* wurtzite AlN [P63mc], Li on Al's site next to Sc on Al's site, charge 0, spin 1, about Cs symmetry, nucleus: Al with 4 N at 1.87 to 1.89 Å, 1.89 Å from the atom with the most spin, mean of 2 alike: DD-PBE0 on HSE06 geometries (remark: the isotropic part lacks core polarization) isotropic ²⁷Al hyperfine coupling a -12.9 MHz, axial ²⁷Al hyperfine coupling b (A∥ = a + 2b) 0.59 MHz